Formula	Space group	Functional	Theoretical direct band gap [eV]	Theoretical band gap including spin-orbit coupling [eV]
In2AlP3	I-4m2	HSE06 hybrid DFT	2.16	2.12